Simulation summary

trigonal barium lead tungsten oxide BaPbWO6 (P312) by DFT (PBEsol) -> lowest optical phonon at the zone centre (negative if imaginary) 28.70 cm⁻¹, mean electronic relative permittivity 5.073, long-wavelength refractive index (mean over directions) 2.252
tetragonal tantalum digermanide (I4/mmm) by mBEEF -> density of states within about 0.2 eV of the Fermi level 0.268 states/eV per atom, mean Fermi velocity 8.010 10⁵ m/s
orthorhombic lanthanum ferrite (Imma) by hybrid DFT (HSE06) -> net moment 1.00 μB per atom [observed: LaFeO3 (orthorhombic perovskite, Pnma): saturation moment per atom = 0.0088 μB (single crystal, in a saturating field, weak ferromagnetic moment of canted antiferromagnet, bulk)]
rhombohedral tin lead silicide Sn2Pb3Si3 (R3m) by DFT (r2SCAN) -> density 6.815 g/cm³, mean distance to the nearest neighbour 2.725 Å, lattice constant a 3.757 Å, lattice constant c 56.40 Å, mean distance from the Pb site to its 4 nearest neighbours 3.294 Å